crystal, symmetry, system, theory, remark, result
Ir2PdSi2, P4/mbm, "V_Ir^0 center, calculated in a cell of 40 atoms", HSE12, -, density of states within about 0.4 eV of the Fermi level 0.240 states/eV per atom
alpha-WC, -, "Fe_W center, 1 in every 18 substituted", BEEF-vdW, "doubtful: the average over energy may be far from the value at the Fermi level itself, and can even change the other way", density of states within about 0.4 eV of the Fermi level 0.178 states/eV per atom
YCoIn5, P4/mmm, "In_Y^0 center, calculated in a cell of 28 atoms", v2-sregTM, -, density of states within about 0.4 eV of the Fermi level 0.478 states/eV per atom
HfRh4Ga3, P4/mmm, -, r²SCAN+SOC, -, density of states within about 0.4 eV of the Fermi level 0.343 states/eV per atom
CoPt9Pd2, P4/mmm, "Ru_Co center, 1 in every 4 substituted", vdW-DF2, not the ground state, density of states within about 0.4 eV of the Fermi level 1.450 states/eV per atom; spin polarisation near the Fermi level -8.73 %; largest spin moment on one atom 1.954 μB
La2AsSe, R-3m, "O_i^0 center, calculated in a cell of 28 atoms", DFT (r2SCAN), -, density of states within about 0.4 eV of the Fermi level 0.337 states/eV per atom
Pd2Au2AgCu2, C2/m, -, DFT (PBEsol), -, density of states within about 0.4 eV of the Fermi level 0.324 states/eV per atom
ordered PtNiGe0.5Si0.5, P4mm, -, DFT (r2SCAN), -, density of states within about 0.4 eV of the Fermi level 0.190 states/eV per atom
La2Ni2Sn, P4/mbm, "neutral La vacancy, 30-atom cell", AM05, -, density of states within about 0.4 eV of the Fermi level 0.748 states/eV per atom
Hf4Co7Ge6, Im-3m, "In_Hf center, 1 in every 8 substituted", MS0, -, density of states within about 0.4 eV of the Fermi level 0.504 states/eV per atom
Fe3Pt, Pm-3n, "Fe_Pt^0 center, calculated in a cell of 32 atoms", DFT (r2SCAN), -, density of states within about 0.4 eV of the Fermi level 0.491 states/eV per atom; spin polarisation near the Fermi level -45.68 %; net spin moment of the cell 75.69 μB; largest spin moment on one atom 3.077 μB
D1a WNi4, -, "Mo_W center, doped with 25% molybdenum", DFT-LDA, -, density of states within about 0.4 eV of the Fermi level 1.005 states/eV per atom
ZrTi5C6, P-3m1, "vanadium replacing titanium (site 1 of 3), doped with 5% vanadium", r²SCAN+SOC, -, density of states within about 0.4 eV of the Fermi level 0.162 states/eV per atom
Sn6InGe23C6, Cm, -, hybrid DFT (HSE06), -, density of states within about 0.4 eV of the Fermi level 0.083 states/eV per atom
SrSc2FeO6, R-3, "Ru_Fe center, 1 in every 4 substituted", DFT (PBEsol), doubtful: two programs disagree under PBEsol, density of states within about 0.4 eV of the Fermi level 0.416 states/eV per atom; net spin moment of the cell 13.99 μB; largest spin moment on one atom 2.951 μB
W5Al6, Cmmm, -, DFT (r2SCAN), -, density of states within about 0.4 eV of the Fermi level 0.506 states/eV per atom
LaYFe2CSi2, Cm, -, DFT (r2SCAN), -, density of states within about 0.4 eV of the Fermi level 0.465 states/eV per atom; shear modulus (Hill average) 66.13 GPa; Young's modulus (Hill average) 164.1 GPa; energy of mixing from Y2Fe2CSi2 and La2Fe2CSi2 in the C2/m structure 29.92 meV/atom; Poisson's ratio (Hill average) 0.241; longitudinal speed of sound in a polycrystal 5.757 km/s
Ba2MoWO6, Fm-3m, -, hybrid DFT (HSE06), -, density of states within about 0.4 eV of the Fermi level 0.137 states/eV per atom; spin polarisation near the Fermi level -99.78 %; largest spin moment on one atom 2.103 μB
Ag6Zn6Sn, C2/m, "Ga_Zn center (site 1 of 2), 1 in every 12 substituted", HISS, -, density of states within about 0.4 eV of the Fermi level 0.203 states/eV per atom
TaS2, R-3m, "O substituting for S, 12.5% O", HSE06+D3(BJ), -, density of states within about 0.4 eV of the Fermi level 0.326 states/eV per atom
D03 Mg3Y, -, -, DFT (PBEsol), -, density of states within about 0.4 eV of the Fermi level 0.470 states/eV per atom
GaGe2Sb, I-42d, -, HSEsol, -, density of states within about 0.4 eV of the Fermi level 0.024 states/eV per atom
Sr4Zn3Si, Pmm2, -, hybrid DFT (HSE06), -, density of states within about 0.4 eV of the Fermi level 0.579 states/eV per atom
L12 Ag3Au, -, -, SCAN+rVV10, -, density of states within about 0.4 eV of the Fermi level 0.257 states/eV per atom